Computed values

- AuNiMn (Cmcm): DFT-r2SCAN maximum spin moment within an atomic sphere 3.91 μB
- CrCmOTe2 (C2/m): DFT-r2SCAN maximum spin moment within an atomic sphere 6.39 μB